Simulation summary

alpha-quartz SiO2 (P3221), Os on Si's site, net spin 2 μB at charge -2 and 3 μB at charge -3; r²SCAN (remark: an unsure charge correction; this method missed its lab check); ε(2-/3-) − E$_{v}$ 6.39 eV; E$_{c}$ − ε(2-/3-) 0.22 eV
zircon-type hafnium silicate, W interstitial defect; DD-RSH-CAM (remark: a lower state may be missing; spin-orbit coupling matters here, and is left out; less sure for a partly filled d or f shell; this method missed its lab check); ε(2-/4-) − E$_{v}$ 7.40 eV; E$_{c}$ − ε(2-/4-) 1.46 eV
zinc blende SiGe (F-43m, cubic), H–vacancy defect pair ($\mathrm{H_{i}}$–$\mathrm{V_{Si}}$), ordered alloy, lowest-energy configuration for each charge state; r²SCAN (remark: the spin is unsure; not checked against measurements); ε(0/-) − E$_{v}$ 0.28 eV; linear pressure coefficient of ε(0/-1) − E$_{VBM}$ -3 meV/GPa; shift per unit pressure of the (0/-1) trap depth measured from the conduction band edge, E$_{C}$ − E$_{T}$ -15 meV/GPa
diamond cubic silicon, C–Ga defect pair ($\mathrm{C_{i}}$–$\mathrm{Ga_{Si}}$), global-minimum configuration found for each charge state; r²SCAN; ε(0/-) − E$_{v}$ 0.53 eV; linear pressure coefficient of ε(0/-1) − E$_{VBM}$ -7 meV/GPa; shift per unit pressure of the (0/-1) trap depth measured from the conduction band edge, E$_{C}$ − E$_{T}$ -11 meV/GPa
B-tantalum pentoxide (C2/c, monoclinic), Se replacing O, 8f position, CN = 2 (Ta), average neighbour distance 1.92 Å; HSE06 (remark: an unsure finite-size correction; the host's gap is unsure); ε(6+/4+) − E$_{v}$ 1.97 eV; E$_{c}$ − ε(6+/4+) 2.79 eV
oxygen interstitial in a-InGaZnO$_{4}$, at a site where it rests at charge 0 as a peroxide ion, with O bonded to Ga at 2.04 Å, Zn at 2.16 Å, In at 2.27 Å, and O bonded to Ga at 2.06 Å, Ga at 2.15 Å, In at 2.42 Å; r²SCAN (remark: a learned potential made the glass; not checked against measurements, and a related check on crystals missed; one site in one model); ε(0/2-) − E$_{v}$ 0.83 eV
added Y atom in a-SiN:H (H content 20 at.%), mean over the most stable site of each cell; r²SCAN (remark: not checked against measurements; the glass is a bond-switching model); ε(3+/+) − E$_{v}$ 1.01 eV
HfZrO4 (P21), Na on Hf's site, an ordered alloy; r2SCAN with HSE06 band edges (remark: the host's gap may be too narrow; the carriers probably lie mostly on the host's atoms); ε(0/-) − E$_{v}$ 1.00 eV; E$_{c}$ − ε(0/-) 4.71 eV; ε(-/3-) − E$_{v}$ 1.39 eV; E$_{c}$ − ε(-/3-) 4.31 eV
cubic Sc2O3 (Ia-3), interstitial Li; HSE06 (remark: a lower state may be missing; the carriers may be the host's own; the host's gap may be too narrow; this method missed its lab check); ε(+/0) − E$_{v}$ 5.45 eV; E$_{c}$ − ε(+/0) 0.26 eV
4H-silicon carbide, Mn replacing Si, at the h site of Si, total magnetic moment 4 μ_B for q = -1 and 5 μ_B for q = -2; DD-r2SCAN; ε(-/2-) − E$_{v}$ 2.24 eV; E$_{c}$ − ε(-/2-) 1.27 eV
polar orthorhombic zirconia, Bi replacing Zr; HSE06 (remark: spin-orbit coupling matters here, and is left out; the host's gap may be too narrow; this method missed its lab check); ε(+/-) − E$_{v}$ 1.95 eV; E$_{c}$ − ε(+/-) 3.58 eV
Cl replacing one S atom in isolated 1L puckered SnS; HSE06 (remark: the defect holds the carrier little better than the perfect sheet does; an unsure charge correction; such values missed their lab check); ε(-/2-) − E$_{v}$ 2.65 eV; E$_{c}$ − ε(-/2-) -0.42 eV; defect level ε(-1/-2) with respect to the vacuum level -2.56 eV
in-layer H interstitial defect in free-standing ML 1T-ZrS$_{2}$; rev-vdW-DF2 (remark: the same atoms are lower as another defect; such values missed their lab check); ε(+/-) − E$_{v}$ 0.70 eV; E$_{c}$ − ε(+/-) 0.44 eV; defect level ε(+1/-1) with respect to the vacuum level -5.89 eV
2H-molybdenum disulfide, B interstitial defect; DD-RSH-CAM (remark: a lower state may be missing; this method missed its lab check); ε(+/-) − E$_{v}$ 0.55 eV; E$_{c}$ − ε(+/-) 0.92 eV
complex of Mo-site vanadium and a neighboring hydrogen adatom in freestanding single-layer 2H-MoSe$_{2}$; HSE06 (remark: the same atoms are lower as another defect; such values missed their lab check); ε(+/0) − E$_{v}$ -0.11 eV; E$_{c}$ − ε(+/0) 2.08 eV; defect level ε(+1/0) with respect to the vacuum level -5.83 eV; ε(0/-) − E$_{v}$ 1.57 eV; E$_{c}$ − ε(0/-) 0.41 eV; defect level ε(0/-1) with respect to the vacuum level -4.15 eV
PbZrO3 (Pbam), Sr on Pb's site, on the 4h site with 8 O neighbours at a mean 2.73 Å; r2SCAN with HSE06 band edges (remark: a charge may not be stable; may be too deep; the host's gap is unsure; the carriers probably lie mostly on the host's atoms; the carriers may be the host's own); ε(0/2-) − E$_{v}$ 3.80 eV; E$_{c}$ − ε(0/2-) 0.05 eV
wurtzite gallium nitride, vacancy–Sn defect pair ($\mathrm{V_{N}}$–$\mathrm{Sn_{Ga}}$), total magnetic moment 0 μB for q = +2 and 1 μB for q = +1; DD-r2SCAN; ε(2+/+) − E$_{v}$ 2.72 eV; E$_{c}$ − ε(2+/+) 0.98 eV
an extra Ru atom in hydrogenated amorphous silicon, with 10% H, mean over cells' lowest sites; r2SCAN+rVV10 on r2SCAN geometries (remark: not checked against measurements; a learned potential made the glass; an electronic state is unsure; charge or spin leaves the guest in some cells; inside a band); ε(2+/+) − E$_{v}$ -0.17 eV
InAl$_{7}$N$_{8}$ (indium aluminum nitride) (Cm, monoclinic), As interstitial defect, alloy with an ordered atomic arrangement; DD-RSH-CAM (remark: a lower state may be missing; not converged with the cell's size; this method missed its lab check); ε(0/-) − E$_{v}$ 3.52 eV; E$_{c}$ − ε(0/-) 1.71 eV
rhombohedral YOF (R-3m), Sn on Y's site; r2SCAN with HSE06 band edges (remark: the host's gap may be too narrow; this method missed its lab check); ε(+/-) − E$_{v}$ 3.66 eV; E$_{c}$ − ε(+/-) 2.98 eV
3C-gallium phosphide, As interstitial defect; G0W0 from r2SCAN + r2SCAN relaxation energies (remark: a lower state may be missing; not converged with the cell's size; not checked against measurements); ε(0/-) − E$_{v}$ 1.46 eV
boron nitride (BN) (F-43m, cubic), Co interstitial defect; HSE06 (remark: a lower state may be missing; less sure for a partly filled d or f shell; the host's gap may be too narrow; this method missed its lab check); ε(2+/+) − E$_{v}$ 1.03 eV; E$_{c}$ − ε(2+/+) 4.76 eV; ε(+/0) − E$_{v}$ 3.65 eV; E$_{c}$ − ε(+/0) 2.14 eV; ε(0/-) − E$_{v}$ 4.15 eV; E$_{c}$ − ε(0/-) 1.64 eV
c-indium oxide, Sn replacing In, 8a site, CN = 6 (O), d$_{avg}$ = 2.18 Å; r2SCAN with HSE06 band edges + a hydrogenic model with r2SCAN's band mass (remark: the host's gap may be too narrow; this method missed its lab check); ε(+/0) − E$_{v}$ 2.58 eV; E$_{c}$ − ε(+/0) 0.03 eV
hafnium oxide (HfO$_{2}$) (Pca2$_{1}$, orthorhombic), B replacing O, 4a site, nearest neighbours 3 Hf + 1 O, d$_{avg}$ = 2.21 Å; G0W0 from r2SCAN + r2SCAN relaxation energies (remark: the host's gap may be too narrow; not converged with the cell's size; not checked against measurements); ε(3+/2+) − E$_{v}$ 4.02 eV; ε(0/-) − E$_{v}$ 4.34 eV; ε(-/3-) − E$_{v}$ 4.74 eV